Simulation summary

- O vacancy near the a-HfO<sub>2</sub>/monolayer-WSe<sub>2</sub> interface, 6.3 Å from interface 2 in a-HfO<sub>2</sub>, coordinated by 3 Hf: HSE06+D3(BJ) (remark: one site in one model; a metastable level; the glass itself may hold the carrier; this method missed its lab check) (+1/0) charge transition level above the VBM of monolayer WSe<sub>2</sub> 1.34 eV, transition level below conduction band of monolayer WSe2 (+1/0) 0.41 eV, +1/0 trap level above the valence band edge of amorphous HfO<sub>2</sub> 3.65 eV, thermodynamic transition level (+1/0), energy below the conduction band minimum of amorphous HfO<sub>2</sub> 1.91 eV